First-principles data

When an O atom (bonded to 3 In; 2.92 Å from the defect) at interstitial H (charge +1; as a hydroxyl; nearest metals Ga at 2.4 Å, In at 2.6 Å, In at 2.6 Å, In at 2.9 Å and Ga at 3.2 Å) in amorphous 4:1:1 indium-gallium-zinc oxide is calculated with HSE06 on r2SCAN geometries (remark: such values missed their lab check; a learned potential made the glass), the ¹⁷O QCC (C_Q) is 6.37 MHz.

When a substitutional zirconium impurity at the yttrium site in cubic Y2O3 [Ia-3] (Wyckoff 8a site, 6-fold coordinated by O, mean neighbour distance 2.28 Å) is calculated with DFT-HSE06 (remark: a lower state may be missing; a further charge may be stable; this method missed its lab check), the highest stable charge state is 1 e.

When tungsten replacing rhodium at the 60-degree (1/2)⟨110⟩ dislocation in Rh [Fm-3m] (slip vector 1/2⟨110⟩ on (111), line sense along ⟨110⟩, one defect per 8.0 Å of dislocation length) is calculated with DFT-PBEsol, the shortest interatomic distance to W in the bulk crystal is 2.64 Å and the Lowdin charge of W, bulk is 0.29 e.

We ran r2SCAN+SOC + Boltzmann transport with a constant relaxation time on LaPd2In [P6_3/mmc] (geometry optimized at the r²SCAN level) (remark: the same calculation in r2SCAN missed its lab check on Hall coefficients for a constant mean free path) and found that its 295 K ordinary Hall coeff. (low field, B along a, − for electrons, + for holes) is -1.39 ×10⁻¹⁰ m³/C, its ordinary Hall resistivity per unit field ρH/B at 295 K for weak B along c (negative for electron-like conduction) is -1.15 ×10⁻¹⁰ m³/C and its ordinary Hall effect (OHE) coefficient averaged over orientations at 295 K (weak field, negative for electrons) is -1.31 ×10⁻¹⁰ m³/C.

When the gas-phase reaction Ga(NEt2)3 + H2O → Ga(NEt2)2(OH) + HNEt2 is calculated with PBE0-D3(BJ) (remark: not checked against measurements; the saddle lies below the separated products; the reactants first form a complex; the barrier from the reactants' complex may be much higher), the one-step enthalpic barrier at 298 K, measured from the isolated reactants is -31.7 kJ mol⁻¹ and the entropic term ΔS‡ of the one-step barrier at 298 K and 1 bar, measured from separated reactants is -167 J/(mol K).

When the gas-phase reaction PMe3 + H2O → PMe2(OH) + CH4 is calculated with ωB97M(2)//PBE0-D3(BJ) (remark: not checked against measurements), the ΔH_298K for the reaction is -41.1 kJ mol⁻¹.

We ran ωB97M-V//PBE0-D3(BJ) on the gas-phase reaction CH3NHCH2CH2N(CH3)CH3 → CH3N(CH3)CHCH2 + CH3NH2 (remark: not checked against measurements) and found that its ΔH_298K of reaction is 41.3 kJ mol⁻¹.

When Ce-doped polar orthorhombic HfO2 (Pca2₁) with Ce on 12.5% of cation sites ((111) thin film under +2% biaxial strain, one quasirandom Hf28Ce4O64 supercell) is calculated with DFT-PBEsol (remark: not checked against measurements), the mean static relative permittivity at constant strain is 27.8, the ε⊥ (static, normal to the film plane, fixed strain) is 25.6, the direction-averaged optical permittivity is 5.49, the ε11^S (static, a = long axis) is 23.6, the low-frequency dielectric constant along [010], clamped cell is 30.2 and the ε33^S (static, polar axis c) is 29.5.

We ran r2SCAN + dilute-defect thermodynamics on an aluminum-on-hafnium antisite in HfAl [Cmcm] (remark: not checked against measurements) and found that its low-temperature effective formation energy at exact stoichiometry is 1.33 eV.

When the Si–O bond-breaking reaction between HF and SiH3-OH with participation of H3O⁺ under aqueous conditions (associative mechanism, 3 additional explicit waters, preformed etchant complex at 1 mol/L) is calculated with ωB97M-V/SMD//B3LYP-D4 (remark: this method missed its lab check), the relative Gibbs energy of the pre-reactive complex (25 °C, separated reactants as zero) is 22.1 kJ mol⁻¹, the ΔG‡(TS1) relative to separated reactants (Si–F formation + 3 H transfers, 25 °C) is 45.6 kJ mol⁻¹, the ΔG of the adduct intermediate with respect to the separate reactants at 25 °C is 3.1 kJ mol⁻¹, the ΔG(separated reactants → TS2) for Si–O bond cleavage with transfer of hydrogen at 25 °C is 6.3 kJ mol⁻¹ and the free energy of the product complex with respect to the isolated reactants at 25 °C is -0.4 kJ mol⁻¹.

When the band of the antisymmetric N-H stretch of weakly hydrogen-bonded NH2 bonded to Al (6 modes per cell) at the reacting site before the step N-H* + HfCl4 → N-HfCl3* + HCl on AlN(10-10), with one NH2 on each top Al and one H on each top N (0.9 nm² cell) is calculated with rev-vdW-DF2, the bond length averaged over the stretching bonds is 1.023 Å.

We ran DFT (LDA) on Te-doped polar orthorhombic HfO2 (Pca2₁) with Te on 6.25% of cation sites (unstressed, one Hf30Te2O64 SQS, uniform polarization inversion, polar → tetragonal → reversed polar) (remark: the same calculation in r2SCAN+rVV10 missed its lab check; the tetragonal structure is distorted; real films switch at far lower fields) and found that its intrinsic switching field from the maximum slope of the energy path, forward is 26.3 MV/cm and its intrinsic coercive field from max. dE/dP along the path, backward switching is 24.8 MV/cm.